Computed values

Formula  Space group  Method  Powder SHG coefficient [pm/V]  Largest second-harmonic generation d coefficient for all-parallel polarisations [pm/V]  Miller's delta [pm/V]
tetragonal MgCdTe2  #115  r2SCAN  23.7  32.4  0.185